Simulation summary

Task: estimate the r2SCAN+D3(BJ) result for rhombohedral SbAsP₆ [R3, no. 146] (remark: doubtful: it includes the strain energy of another functional's geometry).
Answer: energy of mixing from AsP3 and SbP3 in the R3 structure 8.794 meV/atom